Calculated properties

[HSE06] ZnCdAsPS6 in P1 (remark: doubtful: it includes the strain energy of another functional's geometry): mixing energy relative to CdZnP2S6 and CdZnAs2S6 in the C2 structure = 2.603 meV/atom